Simulation summary

compound & system & theory & remark & result \\
\hline
a-ZrSiO4 & one Ar atom & transition-state theory on PBE0-D3(BJ) on r2SCAN+rVV10 geometries & not checked against measurements; a learned potential made the glass; uncertain by an order of magnitude or more; a real film may be far more permeable & log₁₀[P/(mol m⁻¹ s⁻¹ Pa⁻¹)] for the dilute gas at 25 °C, 5-cell median -56.4; log₁₀[P/(mol m⁻¹ s⁻¹ Pa⁻¹)] for the dilute gas at 200 °C, 5-cell median -40.8; log₁₀[P/(mol m⁻¹ s⁻¹ Pa⁻¹)] for the dilute gas at 400 °C, 5-cell median -33.0; log₁₀[P/(mol m⁻¹ s⁻¹ Pa⁻¹)] for the dilute gas at 900 °C, 5-cell median -25.0 \\
Si30B8O72 model of borosilicate glass with four B for every 15 Si & one N2 molecule & transition-state theory on rev-vdW-DF2 on r2SCAN+rVV10 geometries & not checked against measurements; the glass is a bond-switching model; uncertain by an order of magnitude or more; a real film may be far more permeable & log₁₀[P/(mol m⁻¹ s⁻¹ Pa⁻¹)] for the dilute gas at 200 °C, 5-cell median -24.3; log₁₀[P/(mol m⁻¹ s⁻¹ Pa⁻¹)] for the dilute gas at 400 °C, 5-cell median -21.3; log₁₀[P/(mol m⁻¹ s⁻¹ Pa⁻¹)] for the dilute gas at 900 °C, 5-cell median -18.1 \\